First-principles data

With PBE, we obtain for a titanium substitutional on indium (Ti_In) in cubic InLiRbCsCl6 (F-43m) (1/4 substitution) a calculated widest gap near the Fermi level of 2.731 eV and a calculated gap between filled and empty levels of 0.000 eV.

Calculations on a silicon substitutional on aluminum (Si_Al) (next to 2 P and 2 Sb) in orthorhombic Al3PSb2 (Imm2) (with 6.67% silicon) with PBEsol yield a calculated widest gap near the Fermi level of 0.456 eV and a calculated gap between filled and empty levels of 0.000 eV.